Calculated properties

| compound | symmetry | method | incompressibility [GPa] |
|---|---|---|---|
| monoclinic Ca1 Si4 Sr1 | P2/c | PET-OMAD-S (machine-learned potential) | 59 |